Computed values

We ran HSE06 on zinc-blende MgSe (temperature: 300) and found that its κL along the highest-κL direction (BTE, HSE06, 300 K) is 25.49 W/(m K), its orientation-averaged phonon thermal conductivity at 300 K excluding phonon-isotope scattering (BTE with the HSE06 hybrid functional) is 28.03 W/(m K), its fraction of the scattering of heat-carrying phonons arising from four-phonon (4ph) processes in an HSE06 Boltzmann transport calculation at 300 K is 15.7 %, its κ-weighted median phonon MFP (HSE06, BTE, 300 K) is 86.8 nm, its phonon thermal conductivity along a at 300 K from the BTE with HSE06 force constants is 25.49 W/(m K) and its lattice thermal conductivity along the b axis at 300 K from the Boltzmann transport equation with HSE06 is 25.49 W/(m K).
We ran r²SCAN on AlCu2InSSe3(01-1) surface (P1) and found that its surface energy γ is 0.5 J/m².
We ran r²SCAN on Al2GaP3(001) surface (Amm2) (remark: may be polar) and found that its surface energy γ is 1.0 J/m².
When BCoNi (Fmmm) (double counting: fixed, bands: r2scan, kelvin: 600) is calculated with r2SCAN+DMFT at 600 K with a fixed double counting (remark: with mostly assumed scattering), the κe(600 K) from paramagnetic DMFT is 29.5 W/(m K).
We ran PBEsol on Hg2OSc2 (Fd-3m) (element: Sc) and found that its principal EFG component Vzz at Sc is -11.41 10²¹ V/m², its EFG asymmetry parameter η at Sc is 0.00, its ⁴⁵Sc quadrupolar coupling constant CQ is 60.72 MHz and its highest zero-field quadrupole resonance frequency of scandium-45 is 13.01 MHz.
When O2Pd (Pnnm) is calculated with HSE06, the computed band gap is 1.4 eV.
We ran r2SCANh on O6PoTi2 (Pbcn) and found that its formation enthalpy is -2.6 eV atom⁻¹.
When HfB2O5 (P21/c) (temperature: 300) is calculated with r²SCAN, the maximum directional lattice thermal conductivity at 300 K from the Boltzmann transport equation with r2SCAN is 15.85 W/(m K), the isotopically pure average lattice thermal conductivity at 300 K (r2SCAN, BTE) is 13.31 W/(m K), the fractional four-phonon contribution to the inverse lifetime of heat-carrying phonons at 300 K from Boltzmann transport theory at the r2SCAN level is 2.0 %, the phonon mean free path at 50% cumulative lattice thermal conductivity at 300 K (BTE, r2SCAN) is 132.4 nm, the lattice thermal conductivity along the a axis at 300 K from the Boltzmann transport equation with r2SCAN is 14.06 W/(m K) and the component of the lattice thermal conductivity tensor along b at 300 K (DFT-r2SCAN, BTE) is 11.86 W/(m K).
When NaCd11 (I41/amd) is calculated with r²SCAN, the mass density is 7.56 g/cm³, the formation energy ΔEcp relative to the most competing phases is 8 meV per atom, the crystal binding energy relative to isolated atoms is 1.12 eV atom⁻¹ and the density of states at the Fermi level is 0.23 per eV per atom.
When Sn (tetragonal (white tin), I41/amd) is measured, the thermal conductivity is 63 W/(m K). We ran Boltzmann equation in PET-MAD, on a structure that the potential relaxed and DFT didn't on Sn (Fd-3m) (temperature: 300) and found that its average lattice thermal conductivity at 300 K from the Boltzmann transport equation with a machine-learned potential is 18.40 W/(m K), its lattice thermal conductivity (LTC) along the highest-LTC direction, MLFF-based BTE, 300 K is 18.40 W/(m K), its lattice thermal conductivity along the least conductive direction at 300 K (BTE, machine-learned potential) is 18.40 W/(m K), its ratio of largest to smallest principal lattice thermal conductivity at 300 K from the phonon Boltzmann equation with a machine-learnt potential is 1.00, its average lattice thermal conductivity without isotope scattering at 300 K from the Boltzmann transport equation with a machine-learned interatomic potential is 19.51 W/(m K) and its mode-averaged relative phonon linewidth ⟨Γ/ω⟩ (MLFF + BTE, 300 K) is 0.96 %.
When BaO5PdTb2 (Pnma) (element: Ba) is calculated with r2SCAN, harmonic, the RMS displacement of Ba along one axis at 298 K (r2SCAN) is 0.110 Å.
We ran r²SCAN on Ga2MoO6 (P42/mnm) and found that its total magnetic moment per atom is 0.0 Bohr magnetons per atom.